Formula	Case	Method	Remark	Nuclear quadrupole coupling constant C_Q of ⁷¹Ga [MHz]	EFG tensor asymmetry
InGaZnO₄ (amorphous, quench rate = 3 K/ps)	Ga atom (bonded to 5 O; 2.29 Å from the defect) at an O vacancy holding one H (charge +1; as H on metal; the missing O was bonded to 2 Ga and 2 Zn; nearest metals Zn at 1.6 Å, Zn at 2.2 Å, Ga at 2.3 Å, Ga at 2.6 Å and Ga at 3.5 Å)	r²SCAN	such values missed their lab check; a learned potential made the glass	-14.7	0.58